[RPBE//rev-vdW-DF2] SiH2Cl2 adsorbate on the Si termination of NbSi2(10-12) with an existing CH3O adlayer (7.8 CH3O nm⁻²), slab area 1.53 × 10⁻¹⁴ cm² per cell (remark: the same calculation in rev-vdW-DF2 missed its lab check on clean surfaces; the surface itself rearranges; an adsorbed state may be short-lived; it may split as it lands): surface binding energy of the adsorbate, E_b (negative if bound) = 0.14 eV
[a mean-field microkinetic model on RPBE//rev-vdW-DF2 (worse than guessing on published processes)] thermal ALD of Cu on Cu(111) from Cu(hfac)(cod), then AlH3(N(CH3)3), doses: 10 Pa for 2 s then 100 Pa for 10 s, with 5 s purges, cod: 1,5-cyclooctadiene, hfac: hexafluoroacetylacetonate (remark: this model missed its lab check; the precursor already loosens a ligand as it lands; the model has no sink for the precursor's carbon, so any that stays limits growth; the cycles deposit an excess of the co-reactant's metal, with solid Cu9Al4 favoured; the co-reactant alone keeps depositing its own metal): net number of Cu atoms deposited per unit area per cycle at 100 °C = 0.00 atoms/nm², net number of Cu atoms deposited per unit area per cycle at 200 °C = 0.00 atoms/nm², net number of Cu atoms deposited per unit area per cycle at 300 °C = 0.00 atoms/nm², net number of Cu atoms deposited per unit area per cycle at 400 °C = 0.00 atoms/nm²
[rev-vdW-DF2] decomposition of AlI3* to AlI2* + I* on Al/Sc-terminated Al3Sc(111) preloaded with 3.0 (Cp)/nm², slab area 2.03 × 10⁻¹⁴ cm² per cell (remark: this method missed its lab check on clean surfaces' barriers; may include a further rebuilding of the surface; it binds differently on the clean surface; the clean surface's cell may differ in width): change in apparent activation energy relative to the clean surface, both measured from the gas phase = 1.73 eV
[rev-vdW-DF2] α-cristobalite SiO2(101) with 4.9 single silanols per nm², band of the C-C stretch of CH3 bonded to C (mixed with the Si-O stretch of O bonded to C and Si; O-C stretch of CH2 bonded to C and O; one mode per cell) at the reacting site after the step O-H* + SiMe3(OEt) → O-SiMe2(OEt)* + CH4, 1.6 nm² cell (remark: such values missed their lab check in r2SCAN+rVV10; the product may have lower forms): harm. freq. = 915 cm⁻¹
[r2SCAN with half a core hole] amorphous indium-gallium oxide (1:5 In:Ga), O atom (neighbours Ga at 1.88 Å (which has 4 O), Ga at 1.88 Å (4 O), Ga at 1.94 Å (4 O)), defect-free quenched configuration #5, spectral broadening 1 eV, measured ZnO peak used as the energy calibration standard (remark: such values missed their lab check; a learned potential made the glass): O K-edge absorption onset at a cross section of 0.25 Mb = 532.97 eV, O K-edge absorption centroid position in the 528–548 eV window = 539.39 eV, O K-edge NEXAFS peak position (1st of 3) = 535.1 eV, energy of the 2nd of 3 maxima in the oxygen K-edge X-ray absorption spectrum = 538.1 eV, energy of the 3rd of 3 absorption maxima at the oxygen K edge = 543.2 eV
[r²SCAN] ZnInGaO4 (space group R3m, rhombohedral), Ir_Zn defect, ordered host, defect in charge state +3: iridium–oxygen distance for the 3 closest oxygen neighbors = 1.87 angstrom, k_stretch(Ir–O) for the 3 nearest O atoms = 23.2 eV/Å², 4th shortest Ir–O interatomic distance = 2.00 angstrom, bond-stretching force constant k between Ir and its 4th closest O atom = 10.8 eV/Å², 5th shortest Ir–O interatomic distance = 2.09 angstrom, bond-stretching force constant k between Ir and its 5th closest O atom = 7.2 eV/Å²
[harmonic transition-state theory on rev-vdW-DF2] reaction Ni(iPr-dad)2* → Ni(iPr-dad)* + iPr-dad* on Ni/Si-terminated NiSi(111) precovered with 2.6 H per nm², 1.54 nm² cell, iPr-dad: 1,4-diisopropyl-1,4-diazabutadiene (remark: this method missed its lab check on clean surfaces' barriers; the layer rearranges into a higher form than its reference, and a lower one may exist; any barrier to entering the layer is left out; DFT didn't follow the whole path; the saddle is mainly another motion than the bond's breaking; may be too fast, as any rise to the separated fragments isn't counted): log₁₀ of the reaction probability per gas-surface collision at 300 °C, without blocking by the layer = -4.4
[HSE06 ΔSCF] 4H-SiC slab with SiO2-covered polar surfaces, Si atom (bonded to 2 O at 1.59 to 1.92 Å and 2 C at 1.86 to 1.87 Å; 1.9 Å from the defect's centre; 0.6 Å into the 4H-SiC from the interface at the Si face (0001) of 4H-SiC) at a C vacancy (charge +2; 1.3 Å into the 4H-SiC from the interface at the Si face (0001) of 4H-SiC) in a stack (remark: atoms' shifts narrowly missed their lab check; one small model of the interface; atoms move off their sites; the frozen core made Si's shifts 12% too large in test molecules): ΔBE (Si 2p, same atom, with defect minus without) = 2.08 eV